{"formula": "TiNbCN", "sg": "R3m", "case": "(11-20) surface, 7.7 Å film", "xc": "GGA-PBEsol", "surface energy per unit area [J m-2]": 3.22}
{"formula": "WTiO4", "sg": "I-4m2", "case": "(100) surface, 5.8 Å film", "xc": "r²SCAN", "remark": "doubtful: it includes the strain energy of another functional's geometry", "surface energy per unit area [J m-2]": 1.42}
{"formula": "RbSO2F", "sg": "P21/m", "case": "(001) surface, 6.8 Å film", "xc": "GGA-PBEsol", "surface energy per unit area [J m-2]": 0.07}
{"formula": "CoIr2 (0001) surface", "sg": "No. 164", "case": "film 12.7 angstroms in thickness", "xc": "MACE-MPA-0 (machine-learned potential)", "surface energy per unit area [J m-2]": 1.93}